Formula	Space group	System	Functional	Remark	Result	measured
monoclinic ordered LiNbSe0.5S2.5	Cm, monoclinic	-	r²SCAN	-	theoretical energy band gap 0.00 eV	-
trigonal W2RuPt2Si4	P3m1, trigonal	-	OFR2	-	mean atomic volume 16.4 A^3/atom	-
tetragonal Ru5Mo3	P4/mmm, tetragonal	-	HSEsol	without LO-TO splitting	highest optical phonon frequency at Γ 306 1/cm	-
wurtzite ZnSe	-	uniaxial strain ε = -1.5% along [1-100]	MGGAC	-	theoretical minimum vertical band gap 2.652 eV	unstrained ZnSe (wurtzite, P63mc): band gap = 2.8 eV (0 K, direct)